## palladium tantalum sulfide (PdTa2S5), nanosheet, using the PdTa2Se5 cell parameters
HSE03 results
ionization potential: 6.0 eV

## InGaAl2N4 [I-4], +2.4% uniaxial strain along [100]
r2SCAN+D3(BJ)-ATM results
remark: without LO-TO splitting
highest zone-center phonon: 719 cm-1

## zinc hafnium oxide (ZnHfO3) [R3c]
MACE-MPA-0 (machine-learned potential) results
remark: doubtful
shear modulus (Hill average): 86.80 GPa
Young's modulus (Hill average): 225.4 GPa
Poisson's ratio (Hill average): 0.299
longitudinal speed of sound in a polycrystal: 6.134 km/s
transverse speed of sound in a polycrystal: 3.287 km/s
elastic Debye temperature: 476.5 K

## lanthanum iron gallium carbide (LaFe10Ga3C) [Fmm2]
GGA-PBE results
largest spin moment on one atom: 2.550 μB

## Pt4GeSi [P-6m2], at 6 GPa
GGA-PBE results
lattice constant a: 4.152 Å
lattice constant c: 6.056 Å
density: 16.18 g/cm³
mean distance to the nearest neighbour: 2.537 Å
mean distance from the Pt site to its first shell of neighbours: 2.781 Å

## fcc iridium [Fm-3m]
GGA-PBEsol results
density of states within about 0.2 eV of the Fermi level: 0.910 states/eV per atom

## tantalum niobium carbide (Ta2NbC3) [P-3m1]
SevenNet-0 (machine-learned potential) results
volume: 11 Å³/atom

## Ag2Li2Cl3Br [Pmm2]
GGA-PBE results
electron effective mass: 0.37 m_e

## C54 TiSi2 [Fddd], +3% uniaxial strain along [001], other dimensions held
GGA-PBE results
computed band gap: 0.0 eV
measured: unstrained TiSi2 (face-centred orthorhombic, Fddd): band gap 0 eV (a metal, no gap)

## gold indium antimonide (Au4In7Sb) [R3m]
SevenNet-0 (machine-learned potential) results
lowest optical phonon at the zone centre (negative if imaginary): 13.49 cm⁻¹

## titanium molybdenum nitride (TiMoN2) [P-6], uniaxially strained by -0.5% along [1-100]
GGA-PBEsol results
density of states within about 0.4 eV of the Fermi level: 0.183 states/eV per atom
energy relative to the unstrained cell: 0.361 meV/atom
uniaxial stress, positive in tension: -2.046 GPa

## CoTi intermetallic [P-3m1]
rVV10 results
magnetic moment: 0.7 μB/atom

## Tl-2201 (Tl2201) [I4/mmm], uniaxially strained by +4.5% along [110]
GGA-PBE results
mean transverse strain: -1.129 %

## BaTiS3 [R3m]
LDA results
formation energy: -1.8 eV/atom

## mercury lead fluoride (HgPbF6) [P4/mmm]
r2SCAN+rVV10 results
density of states within about 0.2 eV of the Fermi level: 0.131 states/eV per atom

## copper silver sulfide (AgCuS) [Cmcm], under biaxial strain of -1.5% in the (001) plane
GGA-PBEsol results
remark: doubtful: it relaxed to a cell whose proportions differ from the given one's by over 8%
energy relative to the unstrained cell: 3.988 meV/atom
mean in-plane stress, positive in tension: -2.614 GPa

## niobium disulphide (NbS2), nanosheet
WC results
remark: without LO-TO splitting
highest zone-center phonon: 384 cm-1

## copper gold telluride (CuAuTe) [Cmcm]
GGA-PBEsol results
volume: 22 Å³/atom

## ZrTi3Si3Ge [Pm], under biaxial strain of +1.2% in the (001) plane
r²SCAN results
lattice constant a: 5.174 Å
lattice constant b: 3.744 Å
lattice constant c: 6.631 Å
density: 5.064 g/cm³
mean distance to the nearest neighbour: 2.548 Å
shortest distance from Zr to its first shell of neighbours: 2.658 Å

## rutile hafnium dioxide
LDA results
lowest optical phonon at the zone centre (negative if imaginary): 97.69 cm⁻¹
mean electronic relative permittivity: 4.756
long-wavelength refractive index (mean over directions): 2.181
birefringence (extraordinary less ordinary index): 0.134
measured: HfO2 (phase not stated): electronic permittivity 4 (refractive index squared), refractive index 1.95 (infrared)

## Mg2Pb [Fm-3m]
GGA-PBEsol results
density: 5.359 g/cm³
mean distance to the nearest neighbour: 2.953 Å
lattice constant a: 6.819 Å
mean distance from the Pb site to its 8 nearest neighbours: 2.953 Å
measured: density 5.1 g/cm³ (antifluorite), a = 6.836 Å (300 K)

## gallium(II) selenide (GaSe), nanosheet
GGA-PBEsol results
mean in-plane Young's modulus of the sheet: 67.43 N/m

## Be3Zn3SSe5 [P3m1]
PET-OMAD-S (machine-learned potential) results
formation energy: -0.7 eV/atom

## indium gallium copper oxide (InGaCuO4) [R3m], uniaxially strained by -1.5% along [11-20]
GGA-PBEsol results
magnetic moment: 0.1 μB/atom